First-principles data

* amorphous InGaZnO4, O atom (bonded to 1 In and 2 Ga; 3.19 Å from the defect) at interstitial H (charge +1; as a hydroxyl; nearest metals Ga at 2.4 Å, Ga at 2.6 Å, In at 2.7 Å, In at 2.8 Å and In at 2.8 Å): LAK on r2SCAN geometries (remark: such values missed their lab check; a learned potential made the glass; the sign means little, as η is near 1) quadrupole coupling C_Q of ¹⁷O -3.69 MHz